* orthorhombic ordered Sn0.5Ge0.5 in Fmmm, No. 69, substitutional Zn impurity at the Ge site, 10% Zn-doped, under +3% (001) epitaxial strain: PBE (remark: doubtful) avg. dopant–NN distance (5 neighbors) 2.866 Å